| Compound | Symmetry | System | Theory | Remark | Ionization potential (IP) [eV] |
|---|---|---|---|---|---|
| NiZnO₂ | No. 166 | (10-14)-oriented surface | r2SCAN+U | - | 5.06 |
| CaY4Hg2Te2 | Cmce | (100) surface | r2SCAN+rVV10 | - | 3.63 |
| TmCsS₂ | No. 166 | (10-14)-oriented surface | r2SCAN+rVV10 | 4f levels left out | 4.48 |
| NiAs-type aluminum phosphide | No. 194 | (11-24)-oriented surface | r2SCAN | - | 5.02 |